HSE06 ΔSCF on r²SCAN+rVV10 geometries gives a surface Zn atom (bonded to 3 O, and to O of the adsorbate; 1.6 Å below the adsorbate-free surface's top heavy atom) beside intact adsorbed acetic acid on clean amorphous InGaZnO4 (adsorbed at an areal density of 0.86/nm²) (remark: its lab check passed, but had no case like this; one small patch, and a learned potential made the glass; its calibration, in a metal, may not carry over; at best metastable, as a reacted form is lower) a binding energy E_b of the zinc 2p3/2 level with respect to the vacuum level of the surface without adsorbates (calibrated to one measured line) of 1027.56 eV.

r²SCAN ΔSCF on r²SCAN+rVV10 geometries gives a surface Zn atom (bonded to 3 O, and to O of the adsorbate; 1.3 Å below the adsorbate-free surface's top heavy atom; Zn-O 1.96 to 2.00 Å, Zn-adsorbate O 1.93 Å) beside intact adsorbed acetic acid on hydroxylated wurtzite ZnO(0001), with 5.6 bridging OH per nm² (coverage 0.92 per nm²) (remark: the slab has an unscreened polarization field; the slab's own field lowers the top's lines by roughly 0.2 eV against the substrate's; its calibration, in a metal, may not carry over; at best metastable, as a reacted form is lower; a bond of the surface opens) a binding energy E_b of the zinc 2p3/2 level with respect to the vacuum level of the surface without adsorbates (calibrated to one measured line) of 1023.89 eV.